Computed values

We ran r²SCAN on Ti3Co (space group Immm) (+1.5% shear strain between [100] and [001]) and found that its electronic DOS in a window of about ±0.2 eV centered on the Fermi energy is 1.087 states/eV per atom, its mean carrier speed at the Fermi energy is 2.549 10⁵ m/s, its strain-induced change in total energy is 0.700 meV per atom and its shearing stress (τ) is 1.013 GPa.
When RuCoAl (space group Cmcm) (+1.6% biaxial strain in the (001) plane) is calculated with HSE, the electronic DOS in a window of about ±0.2 eV centered on the Fermi energy is 0.276 states/eV per atom, the spin polarization near the Fermi level is -9.97 %, the max. atomic spin moment ms is 2.310 Bohr magnetons, the strain-induced change in total energy is 7.380 meV per atom and the average in-plane stress (σxx + σyy)/2 (tensile > 0) is 5.550 GPa.
When TaWSe3S (space group Pm, monoclinic) (+1.5% biaxial strain in the (001) plane) is calculated with r2SCAN+D3(BJ), the electronic DOS in a window of about ±0.2 eV centered on the Fermi energy is 0.444 states/eV per atom, the strain-induced change in total energy is 6.999 meV per atom and the average in-plane stress (σxx + σyy)/2 (tensile > 0) is 3.517 GPa.
We ran GGA-PBEsol on Y4Au3Li (space group P4/mmm, tetragonal) (-1.2% biaxial strain in the (001) plane) and found that its electronic DOS in a window of about ±0.2 eV centered on the Fermi energy is 0.691 states/eV per atom, its strain-induced change in total energy is 2.384 meV per atom and its average in-plane stress (σxx + σyy)/2 (tensile > 0) is -1.453 GPa.
When TiTa2Ru3 (space group P4/mmm) is calculated with HSE, the electronic DOS in a window of about ±0.2 eV centered on the Fermi energy is 0.772 states/eV per atom.
When B4N2PAs (space group P3m1, trigonal) (+2.25% shear strain between [11-20] and [0001]) is calculated with DFT-LDA, the electronic DOS in a window of about ±0.2 eV centered on the Fermi energy is 0.063 states/eV per atom.
When HfMoSi2C4 (space group P3m1, trigonal) (+2% biaxial strain in the (0001) plane, other dimensions held) is calculated with GGA-PBEsol (remark: doubtful: the average over energy may be far from the value at the Fermi level itself, and can even change the other way), the electronic DOS in a window of about ±0.2 eV centered on the Fermi energy is 0.343 states/eV per atom.
When MoWV4 (space group F-43m) is calculated with HISS, the electronic DOS in a window of about ±0.2 eV centered on the Fermi energy is 0.374 states/eV per atom, the shear modulus (VRH average) is 89.82 GPa, the Hill-averaged Young's modulus is 242.5 GPa, the C11 is 396.0 GPa, the C12 is 206.0 GPa and the C44 is 86.53 GPa.